Task: estimate the r2SCAN result for Au<sub>3</sub>Ga (Cmcm).
Answer: mean Bader charge (Au) -0.25 e and mean Bader charge (Ga) 0.76 e

Q: What does r2SCAN give for MgFeGe<sub>4</sub> (I4/mcm)?
A: The mean Bader charge (Mg) is 1.61 e, the mean Bader charge (Fe) is -0.25 e and the mean Bader charge (Ge) is -0.34 e.